Task: estimate the r2SCAN+rVV10 result for Pnma Co$_{2}$Si(101)/P6$_{3}$/mmc C(0001).
Answer: work per unit area to separate the interface into two free surfaces 0.64 J/m², shortest film–substrate distance 2.04 Å and junction contact potential 0.69 eV

Task: estimate the r2SCAN+rVV10 result for the BaSO$_{4}$(001)/Bi(0001) interface (remark: this method failed a lab check: a work of adhesion's change between two substrates).
Answer: reversible work per unit area to separate the interface into two free surfaces 0.23 J/m², adhesion energy W$_{ad}$ (capped at twice the metal's surface energy) 0.23 J/m² and angle of contact 104 °

Q: What does r2SCAN+rVV10 give for the Sr-terminated SrHfO$_{3}$(010)/Re(0001) interface (remark: this method failed a lab check: a work of adhesion's change between two substrates)?
A: The reversible work per unit area to separate the interface into two free surfaces is 0.99 J/m², the adhesion energy W$_{ad}$ (capped at twice the metal's surface energy) is 0.99 J/m² and the angle of contact is 134 °.

Q: What does r2SCAN+rVV10 give for R$\bar{3}$ CaSnO$_{3}$(0001)/P4/nmm Bi$_{2}$OS$_{2}$(001)?
A: The work per unit area to separate the interface into two free surfaces is 0.41 J/m², the shortest film–substrate distance is 2.94 Å and the interface dipole (ID) is -0.78 eV.

Task: estimate the r2SCAN+rVV10 result for Fm$\bar{3}$m YN(100)/I4/mmm Sr$_{4}$P$_{2}$O(001).
Answer: work per unit area to separate the interface into two free surfaces 0.65 J/m², shortest film–substrate distance 2.72 Å and interface dipole (ID) -0.28 eV

Q: What does r2SCAN+rVV10 give for I4/mmm Ba$_{2}$ZrS$_{4}$(001)/P4$_{2}$/nmc ZrO$_{2}$(001)?
A: The work per unit area to separate the interface into two free surfaces is 0.87 J/m², the shortest film–substrate distance is 2.67 Å and the interface dipole (ID) is -1.67 eV.

Task: estimate the r2SCAN+rVV10 result for R3m MoS$_{2}$(0001)/P4$_{2}$/nmc ZrO$_{2}$(101).
Answer: work per unit area to separate the interface into two free surfaces 0.36 J/m², shortest film–substrate distance 2.99 Å and interface dipole (ID) 0.05 eV

Q: What does r2SCAN+rVV10 give for Sb(0001) on Mo-ended Mo3Si(110) (A15 structure)?
A: The reversible work per unit area to separate the interface into two free surfaces is 3.40 J/m², the adhesion energy W$_{ad}$ (capped at twice the metal's surface energy) is 0.60 J/m², the angle of contact is 0 ° and the interface spacing is 0.97 Å.

Task: estimate the r2SCAN+rVV10 result for P6$_{3}$/mmc Lu(10$\bar{1}$0)/Pbam Y$_{4}$C$_{5}$(110).
Answer: work per unit area to separate the interface into two free surfaces 2.11 J/m², shortest film–substrate distance 2.28 Å and junction contact potential 0.01 eV

Task: estimate the r2SCAN+rVV10 result for Pnma BaSi$_{2}$O$_{5}$(100)/Pnma GaO$_{2}$H(100).
Answer: work per unit area to separate the interface into two free surfaces 0.36 J/m², shortest film–substrate distance 2.49 Å and interface dipole (ID) -1.15 eV

Task: estimate the r2SCAN+rVV10 result for the BeO(11$\bar{2}$0)/Ta(110) interface (remark: this method failed a lab check: a work of adhesion's change between two substrates).
Answer: reversible work per unit area to separate the interface into two free surfaces 1.34 J/m², adhesion energy W$_{ad}$ (capped at twice the metal's surface energy) 1.34 J/m² and angle of contact 122 °

Task: estimate the r2SCAN+rVV10 result for R-3m SrSn2As2(0001) on Fm-3m Cu(111).
Answer: work per unit area to separate the interface into two free surfaces 1.37 J/m², shortest film–substrate distance 2.71 Å and junction contact potential -1.01 eV